Computed values

HSE06 ΔSCF on r2SCAN+rVV10 geometries predicts that a surface Zn atom (bonded to 3 O, and to S of the adsorbate; 0.1 Å above the adsorbate-free surface's top heavy atom; Zn-O 1.91 to 2.01 Å, Zn-adsorbate S 2.43 Å) beside reacted H2S (split into SH (on Zn) and H (on O)) on clean wurtzite ZnO(10-10) (surface coverage 0.75 nm⁻²) (remark: its lab check passed, but had no case like this; its calibration, in a metal, may not carry over; other products may be lower) has a Zn 2p3/2 core-level binding energy (CLBE, from the surface's pre-adsorption vacuum level, aligned to one measured peak) of 1026.35 eV.